According to rVV10, rhombohedral Sb2Te3 (space group R-3m) (+3.6% shear strain between [11-20] and [0001]) has a min. optical phonon freq. at Γ (imag. as negative) of 41.84 cm⁻¹. At the r2SCAN level, Hg₃TeS₂ (space group C2, No. 5) shows a min. optical phonon freq. at Γ (imag. as negative) of 27.26 cm⁻¹. According to GFN1-xTB (tight binding), TaTi3S4Se4 (space group P3m1) (remark: doubtful: it relaxed to a cell whose proportions differ from the given one's by over 8%) has a min. optical phonon freq. at Γ (imag. as negative) of -33.12 cm⁻¹. According to PBEsol, MnIn (space group P6/mmm) has a min. optical phonon freq. at Γ (imag. as negative) of 33.03 cm⁻¹. At the HISS level, Ti₅Al₂ (space group C2/m, No. 12) shows a min. optical phonon freq. at Γ (imag. as negative) of 108.1 cm⁻¹. At the r2SCAN level, TiTaMnNi (space group F4̄3m, No. 216) (+0.5% (001) biaxial strain) shows a min. optical phonon freq. at Γ (imag. as negative) of 173.2 cm⁻¹. According to PET-MAD-S 1.6 (machine-learned potential), Ta₃W₂Ti (space group P3m1, No. 156) has a min. optical phonon freq. at Γ (imag. as negative) of 98.69 cm⁻¹. According to PBEsol, ZrV₄Mo (space group F4̄3m, No. 216) has a min. optical phonon freq. at Γ (imag. as negative) of 173.6 cm⁻¹.